DFT results

* tetragonal BeCu2PbTe4 (#82): PBEsol density of states within about 0.2 eV of the Fermi level 0.314 states/eV per atom, shear modulus (Hill average) 18.75 GPa, Young's modulus (Hill average) 50.27 GPa, elastic constant C11 69.16 GPa, elastic constant C12 45.05 GPa, elastic constant C13 43.75 GPa
* orthorhombic TaGeSi (#43), using the MoGeSi cell parameters: vdW-DF-C09 density of states within about 0.2 eV of the Fermi level 0.335 states/eV per atom